Simulation summary

ordered K2AgAuSe0.5S1.5 in Imm2, no. 44
functional: DFT (PBEsol)
v_t (polycrystal): 1.843 km/s
Θ_D (elastic): 209.8 K

In2GaP3 in Pmn2_1, no. 31, neutral antisite phosphorus on the indium sublattice (site 1 of 2), calculated in a cell of 24 atoms
functional: HSE12
remark: doubtful
computed largest energy gap near the Fermi level: 0.700 eV

TiV6Mn2 in C2/m
functional: DFT (PBEsol)
Θ_D (elastic): 437.8 K

SrGaSi in P-6m2, (11-20) surface, 16.6 Å film
functional: hybrid DFT (HSE06)
remark: doubtful: it includes the strain energy of another functional's geometry
E_surf: 0.79 J m⁻²

MnPt4Ni5(110) in P4/m, no. 83, slab thickness = 8.4 Å
functional: hybrid DFT (HSE06)
work function: 4.50 eV

AgFeZr2F11 in C2/m, no. 12, substitutional yttrium impurity at the zirconium site, 1/4 substitution
functional: DFT (PBEsol)
remark: doubtful
computed largest energy gap near the Fermi level: 0.970 eV

ScTiN in Pnma, no. 62
functional: DFT (PBEsol)
volume per atom: 13.9 Å³/atom

Cd2SnSiO6 in R3
functional: DFT (PBEsol)
computed largest energy gap near the Fermi level: 1.638 eV
computed energy gap between occupied and unoccupied states: 1.638 eV